Calculated properties

| compound | space group | functional | result |
|---|---|---|---|
| BaNi2P2 | I4/mmm | r²SCAN | dNN(Ni–P) 2.23 Å; dNN(Ba–P) 3.37 Å |
| NiSe2I | C2/m, No. 12 | r2SCAN+rVV10 | dNN(Ni–Se) 2.32 Å; distance between nearest selenium atoms 2.38 Å; dNN(Ni–I) 2.57 Å |
| TaRhS4 | Pmn2_1, No. 31 | r2SCAN+rVV10 | dNN(Ta–S) 2.32 Å; dNN(Rh–S) 2.36 Å |
| Sn2MoO6 | P4_2/mnm, No. 136 | r2SCAN+U | dNN(Mo–O) 2.01 Å; dNN(Sn–O) 2.05 Å |
| Co2As | Amm2, No. 38 | r²SCAN | dNN(Co–As) 2.23 Å |
| Ca3Si2O7 | P2_1/c, No. 14 | r²SCAN | dNN(Si–O) 1.61 Å; dNN(Ca–O) 2.27 Å |
| CdO | Fm-3m, No. 225 | r²SCAN | dNN(Cd–O) 2.35 Å |
| Ca2CuZn | R3m, No. 160 | r2SCAN+rVV10 | dNN(Cu–Zn) 2.43 Å; dNN(Ca–Cu) 3.08 Å; dNN(Ca–Zn) 3.08 Å |